α-quartz SiO2, O self-interstitial adjacent to the O self-interstitial (O(i)–O(i)), charge +1, spin 1/2, about C2 symmetry, nucleus: O with 2 Si at 1.64 Å, 2.08 Å from the atom with the most spin, mean of 2 alike
functional: PBEsol on HSE06 geometries
remark: the sign means little, as η is near 1
¹⁷O C_Q: -4.84 MHz

amorphous InGaZnO4, In atom (bonded to 6 O; 3.24 Å from the defect) at interstitial H (charge -1; as a hydroxyl; nearest metals In at 2.4 Å, Zn at 2.5 Å, Ga at 2.6 Å, Zn at 2.9 Å and In at 3.0 Å)
functional: HSE06 on r2SCAN geometries
remark: such values missed their lab check, which had only other elements; a learned potential made the glass; the structure isn't a minimum in HSE06; it may ionize in a larger cell; metals trap two of the electrons, and in HSE06 such forms are almost never as stable as charge +1; the sign means little, as η is near 1
QCC C_Q for In-115: -202 MHz

near-interfacial H_i defect in an a-HfO2/a-In3GaZn2O8 stack, 6.2 Å into the amorphous HfO2 from interface 2, bonded to 1 O at charge +1, bonded to 3 Hf at charge -1
functional: TASK
remark: one site in one model; shallow levels aren't counted
stable charge state across the a-In3GaZn2O8 band gap: 1 e

a-HfO2 (6.7 OH/nm²), reaction [C4H4N]* + HfCp(NMe2)3 → NMe2* + [C4H4N]Hf(C5H5)(NMe2)2 (HfCp(NMe2)3 = (cyclopentadienyl)tris(dimethylamido)hafnium) at a full inhibitor layer of pyrrole (bound by pyrrole + OH* → C4H4N* + H2O; 3.3 per nm²), 1.19 nm² cell
functional: r2SCAN+rVV10
remark: not checked against measurements; one patch of a glass that a learned potential made
adsorbed-product state energy with respect to the isolated reactants: -1.04 eV
energy of the separated products relative to the separated reactants: 0.11 eV

rutile GeO2 (P42/mnm), oxygen divacancy (Va(O)–Va(O)), in its lowest form at each charge
functional: HSE06
remark: not checked against measurements
shift of the defect formation energy on -1.5% hydrostatic volume change, q = +2, Fermi level pinned at the valence band maximum: 80 meV
shift of the defect formation energy on +1.5% hydrostatic volume change, q = +2, Fermi level pinned at the valence band maximum: -96 meV
ΔE_form (-2% biaxial strain, (001) plane, q = +2, E_F at VBM): 366 meV
ΔE_form (+2% biaxial strain, (001) plane, q = +2, E_F at VBM): -489 meV
ΔE_f (q = +2, E_F = E_VBM) at -1% strain under uniaxial stress along [100]: 41 meV
ΔE_f (q = +2, E_F = E_VBM) at +1% strain under uniaxial stress along [100]: -77 meV

gas-phase dissociation SnH3(NHtBu)⁻ → SnH2(NHtBu) + H⁻
functional: ωB97M-V//ωB97X-D3(BJ)
remark: not checked against measurements; the ion is at best metastable
reaction energy for dissociation at 0 K: 1.99 eV

Ru(PF3)5 + O2 + H2 thermal ALD of Ru on an Ru(0001) substrate, reactants dosed in the order listed, doses: 10 Pa for 2 s then 100 Pa for 10 s then 100 Pa for 10 s, with 5 s purges
functional: a mean-field microkinetic model on RPBE//rev-vdW-DF2 (worse than guessing on published processes)
remark: this model missed its lab check; no growth of Ru, with solid RuO2 favoured; that may be false, as this functional puts deposition too far uphill
net per-cycle Ru growth at 100 °C: 0.00 atoms/nm²

Si(100)-(2×1), with one H on each dimer atom, C atom (in C6H15O3Si; bonded to 3 H and C; one of 3 alike) of the adsorbed product of the step Si-H* + Si(OEt)4 → Si-Si(OEt)3* + EtOH, coverage 0.85 per nm²
functional: HSE06 ΔSCF on r2SCAN+rVV10 geometries
remark: not checked against measurements; the product may have lower forms
core-level C 1s binding-energy shift (relative to C bonded to 3 H and C in gaseous Si(OEt)4): -0.63 eV